First-principles data

Calculations on a neutral O vacancy (site 6 of 6) in HfZr3O8 in Pmm2 (24-atom cell, from the pure elements) with RPBE (remark: doubtful: it includes the strain energy of another functional's geometry) yield a formation energy of 5.40 eV.
With MACE-MPA-0 (machine-learned potential), we obtain for a neutral hydrogen interstitial (H_i) in trigonal SrZn2Sb2 in P-3m1, #164 (30-atom supercell, elemental reference states) a formation energy of 0.84 eV.
With GGA-PBEsol, we obtain for a neutral vacancy on the titanium sublattice (V_Ti) in tetragonal perovskite lead titanate (30-atom supercell, elemental reference states) a formation energy of 11.96 eV.
Calculations on a neutral Ni-on-Na antisite (site 2 of 2) in Na2NiTiO4 in P2/m (32-atom cell, from the pure elements) with vdW-DF-C09 (remark: doubtful: it includes the strain energy of another functional's geometry) yield a formation energy of 4.22 eV.
Calculations on a neutral vacancy on the selenium sublattice (V_Se) (site 1 of 3) in monoclinic Pb4SnSe5 in C2/m, #12 (30-atom supercell, elemental reference states) with GGA-PBEsol yield a formation energy of 2.14 eV.
Calculations on a neutral silicon-on-titanium antisite defect (Si_Ti) (site 2 of 2) in orthorhombic Ti2SiGe in Pmmm, #47 (32-atom supercell, elemental reference states) with PET-OMat-S (machine-learned potential) yield a formation energy of 1.65 eV.
With LDA, we obtain for a neutral vacancy on the sulfur sublattice (V_S) (site 2 of 3) in trigonal HfSSe in P3m1, #156 (36-atom supercell, elemental reference states) (remark: doubtful: it includes the strain energy of another functional's geometry) a formation energy of 4.60 eV.
Calculations on a neutral Te-on-Pb antisite in PbCdTe2 in R-3m (28-atom cell, from the pure elements) with PET-OMAD-S (machine-learned potential) yield a formation energy of 1.14 eV.
Calculations on a neutral vacancy on the aluminum sublattice (V_Al) (site 2 of 2) in trigonal GaAl2As3 in P3m1, #156 (24-atom supercell, elemental reference states) with r²SCAN (remark: doubtful: it includes the strain energy of another functional's geometry) yield a formation energy of 4.39 eV.
Calculations on a neutral vacancy on the palladium sublattice (V_Pd) (4-fold site) in orthorhombic palladium silicide (Pd2Si) in Pnma, #62 (24-atom supercell, Pd-rich conditions) with PET-OMat-S (machine-learned potential) yield a formation energy of 1.72 eV.
Calculations on a neutral vacancy on the nickel sublattice (V_Ni) in C16 Zr2Ni in I4/mcm, #140 (24-atom supercell, Ni-rich conditions) with GGA-PBE yield a formation energy of 1.96 eV.
With GGA-PBE, we obtain for a neutral niobium-on-tantalum antisite defect (Nb_Ta) in hexagonal TaNb2N3 in P-6m2, #187 (24-atom supercell, elemental reference states) (remark: doubtful: it includes the strain energy of another functional's geometry) a formation energy of -0.02 eV.
Calculations on a neutral vacancy on the oxygen sublattice (V_O) (site 1 of 6) in monoclinic In2GaAlO6 in Cm, #8 (30-atom supercell, elemental reference states) with MACE-MPA-0 (machine-learned potential) yield a formation energy of 4.40 eV.
With SevenNet-l3i5 (machine-learned potential), we obtain for a neutral vacancy on the oxygen sublattice (V_O) (site 2 of 8) in monoclinic SnGeSi6O16 in C2, #5 (24-atom supercell, elemental reference states) a formation energy of 5.07 eV.
With LAK, we obtain for a neutral vacancy on the titanium sublattice (V_Ti) in trigonal Hf2TiN3 in P-3m1, #164 (48-atom supercell, elemental reference states) (remark: doubtful: it includes the strain energy of another functional's geometry) a formation energy of 2.22 eV.
With AM05, we obtain for a neutral In-on-Al antisite (next to 4 As) in Al3InPAs3 in Pm (32-atom cell, from the pure elements) (remark: doubtful: it includes the strain energy of another functional's geometry) a formation energy of 0.60 eV.
Calculations on a neutral S vacancy in galena (PbS) in Fm-3m (32-atom cell, Pb-rich) with MACE-MPA-0 (machine-learned potential) yield a formation energy of 1.00 eV.
With PBE+D3(BJ), we obtain for a neutral sulfur-on-tellurium antisite defect (S_Te) (site 2 of 2) in trigonal Zn4SSeTe2 in P3m1, #156 (32-atom supercell, elemental reference states) (remark: doubtful: it includes the strain energy of another functional's geometry) a formation energy of -0.69 eV.
With r²SCAN, we obtain for a neutral scandium-on-indium antisite defect (Sc_In) in hexagonal ScInO3 in P6_3/mmc, #194 (30-atom supercell, elemental reference states) a formation energy of -4.64 eV.
Calculations on a neutral germanium-on-tellurium antisite defect (Ge_Te) in α-germanium telluride in R3m, #160 (32-atom supercell at +1% equibiaxial strain parallel to (0001), Te-rich growth conditions) with GGA-PBE (remark: doubtful: it includes the strain energy of another functional's geometry) yield a formation energy of 1.49 eV.
With LDA, we obtain for a neutral native silicon interstitial (Si_i) in triclinic SnGe4Si7 in P1, #1 (24-atom supercell, elemental reference states) (remark: doubtful: it includes the strain energy of another functional's geometry) a formation energy of 3.16 eV.
Calculations on a neutral platinum-on-scandium antisite defect (Pt_Sc) in half-Heusler ScPtSb (24-atom supercell, elemental reference states) with MS2 (remark: doubtful: it includes the strain energy of another functional's geometry) yield a formation energy of 4.60 eV.
With GGA-PBEsol, we obtain for a neutral vacancy on the selenium sublattice (V_Se) (site 3 of 6) in a sheet of Bi3SbSe6 (20-atom supercell, elemental reference states) a formation energy of 1.92 eV.
With LDA, we obtain for a neutral Al-on-As antisite in In2AlP2As in P3m1 (24-atom cell, from the pure elements) (remark: doubtful: it includes the strain energy of another functional's geometry) a formation energy of 1.73 eV.